CdZn3S4 (Pm) was studied in PBEsol (remark: without LO-TO splitting), where its highest zone-center phonon equals 340 cm-1. Within PBE, CuFeZn$_4$ (P6/mmm, no. 191) is found to have a density of states within about 0.2 eV of the Fermi level of 0.516 states/eV per atom, a spin polarisation near the Fermi level of -57.75 % and a largest spin moment on one atom of 2.352 μB. Within AM05, Ga$_2$In$_5$Sb$_7$ (R3m, no. 160) is found to have a calculated band gap of 0.00 eV. CdMg$_3$Se$_6$Zn$_2$ (P3m1, no. 156) was studied in PBE, where its electron effective mass equals 0.13 m_e.